Simulation summary

## H interstitial near the SiO₂–Si(110) interface, distance to interface 2 = 5.2 Å, in a-SiO₂, CN(O) = 1 at q = +1, CN(Si) = 1 at q = -1
hybrid DFT (HSE06) results
remark: one site in one model; one charge is only metastable; a lower state of another sort isn't counted; this method missed its lab check
defect level (+1/0) above E_V of silicon: 1.67 eV
E_c − E(+1/0), Si: -0.55 eV
+1/0 CTL referenced to the VBM of amorphous SiO₂: 5.27 eV
E_c − E(+1/0), amorphous SiO₂: 2.21 eV

## an O vacancy near the interface of HfO2/SiO2 on Si(001), 2.2 Å into the amorphous SiO2 from interface 1, the upper (001) face of Si against SiO2, at a site bonded to 2 Si
TASK results
remark: one site in one model; one charge is only metastable; not converged with the cell's size; the same calculation in HSE06 missed its lab check
defect level (+2/+1) above E_V of silicon: -1.39 eV
defect level (+2/0) above E_V of silicon: -1.07 eV
defect level (+1/0) above E_V of silicon: -0.74 eV